transition-state theory with Eckart tunneling on CCSD(T)//ωB97X-D3(BJ) predicts that the gas-phase reaction SiCl(CH3)3 + cyclo[OSiH2OSiH2] → Si(CH3)3(OSiH2OSiH2Cl) (second reactant: a molecular model of a siloxane ring of two Si; surface modeled: silica) (remark: not checked against measurements) has a log10 rate constant (cm3 molecule-1 s-1, 100 °C, high-P limit) of -25.6, a log10 rate constant (cm3 molecule-1 s-1, 200 °C, high-P limit) of -23.3, a log10 rate constant (cm3 molecule-1 s-1, 300 °C, high-P limit) of -21.8 and a log10 rate constant (cm3 molecule-1 s-1, 400 °C, high-P limit) of -20.7.
scalar-relativistic Hartree-Fock predicts that an isolated neutral N–Sr atom pair (state: lowest found, energy reference: free atoms) (remark: not checked against measurements) has an interaction potential at an internuclear distance of 1.6 Å of 4.207 eV, an interaction potential at an internuclear distance of 1.8 Å of 2.025 eV and an interaction potential at an internuclear distance of 2 Å of 0.486 eV.
rev-vdW-DF2 predicts that the MoSSe/MoSe₂ bilayer (AbA CaC stacking, top layer ordered S-Mo-Se from the interface outward) (stacking listed bottom to top, anions in uppercase, layers strained to a common in-plane lattice constant) (remark: not checked against measurements) has an electrostatic potential of the top vacuum region relative to the bottom one of 684.0 mV, an interlayer shear mode of rigid layers of 18.0 1/cm and a wavenumber of the rigid-layer breathing mode of 31.7 1/cm.
r2SCAN+rVV10 gives tetragonal (P42/nmc) Hf₀.₅Zr₀.₅O₂ doped with 6.25 at.% Ti (cation basis) (zero external stress, random alloy modelled by one Hf₁₅Zr₁₅Ti₂O₆₄ SQS) a crystal density of 8.063 g/cm^3.
HISS gives Ti in an interstitial position in β-silicon nitride (total magnetization (μB): 3 for q = +1, 2 for q = 0) (remark: one charge is never the lowest (negative U); the carrier changes its orbital on the way; from an extrapolated curve; such barriers missed their lab check, and real ones can be far lower) an E_b,n (classical, CC diagram, q = +1 before capture) of 0.00 eV.
optB88-vdW//rev-vdW-DF2 gives decomposition of adsorbed CH₂CHC(O)CHCCHC to adsorbed CH₂CHCO and adsorbed CHCCHC on the Rh(111) surface (remark: not checked against measurements) a reaction energy with each species adsorbed separately of 0.29 eV.
DFT-r2SCAN predicts that an O atom (bonded to 1 Ga and 2 Zn; to 1 In, 1 Ga and 2 Zn without the defect; 3.12 Å from the defect) at an O vacancy holding one H (charge +1; as H on metal; the missing O was bonded to 4 Zn; nearest metals Zn at 2.1 Å, Zn at 2.3 Å, Zn at 2.4 Å, Zn at 2.6 Å and Zn at 3.3 Å) in a-InGaZnO (In:Ga:Zn = 1:1:4) (remark: such values missed their lab check; a learned potential made the glass; includes a lasting rearrangement of the glass) has a ¹⁷O QCC (C_Q) of 4.19 MHz and an EFG asymmetry parameter η of 0.50.
rev-vdW-DF2 gives the reaction RuCl2(CO)3(g) + 3 N2O(g) → Ru(s) + 3 CO2(g) + Cl2(g) + 3 N2(g) (remark: this method missed its lab check, putting depositions too far uphill) an electronic contribution to the reaction energy of -6.46 eV, a ΔG_rxn (200 °C, each gas at 1 bar) of -8.32 eV, a ΔG_rxn (300 °C, each gas at 1 bar) of -8.68 eV and a ΔG_rxn (400 °C, each gas at 1 bar) of -9.04 eV.
HSE06-D3(BJ)//r2SCAN+rVV10 with a CCSD(T) cluster correction predicts that the etch step (*Si)3Si• + HCl(g) → (*Si)3SiCl + H(g) (the dangling bond taking Cl from HCl) on Si(111) terminated with one F per outermost Si atom (periodic surface cell, 1.15 nm² in area) (remark: this method missed its lab check on barriers; semilocal DFT tends to lower or remove radicals' barriers) has an E(TS) − E(adsorbed state) of 1.10 eV, a TS energy relative to separated reactants of 0.88 eV and a reverse activation energy from the adsorbed products of 0.49 eV.
RPBE on rescaled r2SCAN geometries predicts that O migration by the interstitial mechanism in Ti5Si3 (space group P63/mcm) (remark: not checked against measurements) has a diffusion barrier along [001] without ZPE correction of 2.23 eV and a ZPE-corrected migration barrier in the [001] direction (ZPE from r2SCAN) of 2.23 eV.
r2SCAN ΔSCF on r2SCAN+rVV10 geometries gives a C atom (in C3H6O; bonded to 3 H and C; C-C 1.52 Å) of reacted acetone (inserted into a surface Si-O bond) on a-SiO₂ with OH coverage of 4.1 nm⁻² (0.69 nm⁻² coverage) (remark: not checked against measurements; one small patch, and a learned potential made the glass; the surface is metastable, as it has a lower form; other products may be lower) a core-level C 1s binding-energy shift (relative to C bonded to 3 H and C in gaseous acetone) of -0.35 eV, an initial-state part of the C 1s shift (relative to C bonded to 3 H and C in gaseous acetone) of 0.66 eV and a final-state (screening) part of the C 1s shift (relative to C bonded to 3 H and C in gaseous acetone) of -1.01 eV.
PBE0-D3(BJ) gives the gas-phase reaction SiH3(SiCl3) → SiH3 + SiCl3 a bond dissociation enthalpy at 298 K of 312.6 kJ mol⁻¹ and an entropy change of the reaction at 298 K and 1 bar of 164 J/(mol K).